Compound, Symmetry, System, Functional, Energy of cleavage [J/m2]
monoclinic Hf2 Pt1 Se3 Te3, "Cm, no. 8", "two-dimensional crystal, 1-layer slab", r2SCAN+D3(BJ), 0.3